crystal, space group, system, theory, remark, result
GaNbZr, "I4/mmm, tetragonal", "(100) surface plane, 3.8 Å thick film", HSE12s, doubtful: it includes the strain energy of another functional's geometry, surface energy per unit area 2.21 J m-2
CoSi, R-3m, -, HSE06, -, total magnetic moment per atom 0.48 Bohr magnetons per atom
InNiO3, R3c, "(11-20) surface, 10.4 Å film", HISS, -, ionization energy 7.63 eV
Sc₂SiGe, "Pm, monoclinic", -, r²SCAN, -, calculated bandgap 0.00 eV
ZnCuBa₂, "P6₃/mmc, hexagonal", "(101̄0) surface plane, 3.9 Å thick film", HSE06, doubtful: it includes the strain energy of another functional's geometry, surface energy per unit area 0.56 J m-2
GaNb₃C₂, "P6₃/mmc, hexagonal", "zirconium substituting for niobium (Zr_{Nb}) (3-fold site), 1/24 substitution", optB88-vdW, -, density of states N(E) averaged over approximately EF ± 0.4 eV 0.332 states/eV per atom
SnLa₂I₂, "P3̄m1, trigonal", "neutral tin vacancy (V_{Sn}), 35-atom host supercell, chemical potentials taken from the elemental phases", HSE06+D3(BJ), doubtful: it includes the strain energy of another functional's geometry, E_form 3.25 eV
FeCr₃Mn₂O₈, "R3̄m, rhombohedral", "neutral manganese vacancy (V_{Mn}), calculated in a cell of 28 atoms", MS0, "doubtful: the moment doesn't fit the electron count, so bands are partly filled on this k-mesh", calculated largest energy gap near the Fermi level 0.725 eV; calculated ε(lowest unoccupied) − ε(highest occupied) 0.000 eV
NiHf₂P, "P1̄, triclinic", -, HSE06, -, density of states N(E) averaged over approximately EF ± 0.4 eV 0.419 states/eV per atom
NbHf₃VC₅, "Imm2, orthorhombic", "(010) surface plane, 6.7 Å thick film", GGA-PBEsol, -, work function φ 3.78 eV
AgPd₅Ca₆, "Cmmm, orthorhombic", -, r²SCAN, -, density of states N(E) averaged over approximately EF ± 0.4 eV 0.316 states/eV per atom
Cs2SnHg2Te4, C2/m, "(010) surface, 9.4 Å film", sX-LDA, -, calculated bandgap 1.12 eV
WScRa₂O₆, "Fm3̄m, cubic", "niobium substituting for tungsten (Nb_{W}), 1/4 substitution", r2SCAN+SOC, -, density of states N(E) averaged over approximately EF ± 0.4 eV 0.265 states/eV per atom
Cd₄SSe₂Te, "R3m, rhombohedral", "neutral fluorine at an interstitial site (Fᵢ), 48-atom host supercell, chemical potentials taken from the elemental phases", MS0, doubtful: it includes the strain energy of another functional's geometry, E_form -1.69 eV
Co₂VMg, "P4/mmm, tetragonal", "(110) surface plane, 8.1 Å thick film", r2SCAN+rVV10, doubtful: it includes the strain energy of another functional's geometry, surface energy per unit area 2.35 J m-2
V₂Nb₂C₃, "C2/m, monoclinic", "(110) surface plane, 8.7 Å thick film", r²SCAN, -, density of states N(E) averaged over approximately EF ± 0.2 eV 0.552 states/eV per atom
Al₅Co₄Ta, "P4/mmm, tetragonal", "(110) surface plane, 8.0 Å thick film", WC, -, calculated bandgap 0.00 eV
NaCl-type hafnium carbide, -, -, GGA-PBEsol, -, calculated bandgap 0.00 eV
Mo₂S₂TeSe, "Imm2, orthorhombic", -, HSE06, doubtful: it includes the strain energy of another functional's geometry, ΔHf -0.60 eV atom⁻¹
Ni₉TiZrY, "R3m, rhombohedral", -, HSE06, -, ΔHf -0.27 eV atom⁻¹
ZrNb3V8, P3m1, "Ta substituting for V (site 2 of 4), 1 in 24", HSE06, -, density of states N(E) averaged over approximately EF ± 0.4 eV 0.882 states/eV per atom
double perovskite Ba2NiMoO6, Fm-3m, -, GGA-PBEsol, -, bulk modulus B 148 GPa
AlB2-type tantalum diboride, -, -, r²SCAN, -, density of states N(E) averaged over approximately EF ± 0.2 eV 0.323 states/eV per atom; Fermi velocity averaged over the Fermi surface 9.092 10⁵ m/s
double perovskite La₂LiSbO₆, -, "neutral lithium vacancy (V_{Li}), 40-atom host supercell, chemical potentials taken from the elemental phases", HSE06, doubtful: it includes the strain energy of another functional's geometry, E_form 6.13 eV